Computed values

r2SCAN with semicore states gives an In atom (bonded to 6 O at 2.11 to 2.25 Å) (the higher in coupling of 2 such) in amorphous In-Ga-Zn oxide (In:Ga:Zn = 10:1:1) (defect-free, quenched sample 5) (remark: such values missed their lab check, which had only other elements; a learned potential made the glass) a ¹¹⁵In nuclear quadrupole coupling constant (C_Q) of 159 MHz.